DFT (LDA) gives ordered GeS0.25Se0.25Te0.5 [P1] an average volume per atom of 22.8 Å^3/atom.